Calculated properties

## Tl4(CO3)Cl2 (Amm2)
DFT-PBEsol results
magnetization M: 0.0 μB per atom

## Fe(CN)2 (C2/m)
DFT-r2SCAN results
magnetization M: 0.0 μB per atom

## LuZnF5 (No. 13)
DFT-PBE results
magnetization M: 0.0 μB per atom

## PdHg (No. 221)
DFT-r2SCAN results
magnetization M: 0.0 μB per atom

## WMoCl6 (P1)
r²SCAN+rVV10 results
magnetization M: 0.0 μB per atom

## SnGe4Te5 (No. 87)
r²SCAN+rVV10 results
magnetization M: 0.0 μB per atom

## K2Sr(O2)2 (No. 72)
DFT-r2SCAN results
magnetization M: 0.0 μB per atom

## ZnFe2CrO6 (No. 146)
r²SCAN+U results
magnetization M: 0.8 μB per atom

## RuIrBr6 (No. 162)
r²SCAN+rVV10 results
magnetization M: 0.0 μB per atom

## Li2Mn4Au3 (No. 38)
DFT-r2SCAN results
magnetization M: 0.0 μB per atom

## Sc2MgIr (Fm-3m)
DFT-r2SCAN results
magnetization M: 0.0 μB per atom

## Nb9O18I10 (No. 2)
r²SCAN+rVV10 results
magnetization M: 0.0 μB per atom

## Na2EuScO4 (No. 8)
DFT-r2SCAN results
magnetization M: 0.8 μB per atom

## zinc-blende InSb (F-43m)
DFT-r2SCAN results
magnetization M: 0.0 μB per atom

## Mo3Se4S2 (No. 63)
DFT-r2SCAN results
magnetization M: 0.0 μB per atom

## HoIr (No. 221)
DFT-PBE results
remark: 4f moments left out
magnetization M: 0.0 μB per atom

## β-zinc molybdate
r²SCAN+D4 results
magnetization M: 0.0 μB per atom

## ThNb4C5 (No. 12)
DFT-r2SCAN results
magnetization M: 0.0 μB per atom

## VCrRh6 (P4/mmm)
DFT-r2SCAN results
magnetization M: 0.2 μB per atom

## Rb3BiBr6 (R-3c)
DFT-PBE results
magnetization M: 0.0 μB per atom

## Ca5Ti3F16 (R-3m)
DFT-r2SCAN results
remark: the magnetic order is undecided
magnetization M: 0.2 μB per atom

## GdFe4Ga2Al6 (Immm)
DFT-r2SCAN results
magnetization M: 0.0 μB per atom

## LiMgAlF6 (No. 149)
r²SCANh results
magnetization M: 0.0 μB per atom

## C2H6O2S (Cmcm)
r²SCAN+D4 results
magnetization M: 0.0 μB per atom

## K3NbO4 (No. 121)
DFT-r2SCAN results
magnetization M: 0.0 μB per atom

## Pd2PtF6 (No. 136)
DFT-r2SCAN results
magnetization M: 0.0 μB per atom

## NiSc2TiO6 (No. 146)
DFT-PBE results
magnetization M: 0.0 μB per atom

## BaSrMn4P4 (No. 123)
DFT-r2SCAN results
magnetization M: 0.0 μB per atom

## TlLu5S8 (No. 12)
DFT-r2SCAN results
magnetization M: 0.0 μB per atom

## CaTiO3 (calcium titanium oxide) (No. 148)
r²SCAN+U results
magnetization M: 0.0 μB per atom

## Ag3AsSe3 (R3c)
DFT-r2SCAN results
magnetization M: 0.0 μB per atom

## Tl5InTe3 (No. 157)
r²SCAN+rVV10 results
magnetization M: 0.0 μB per atom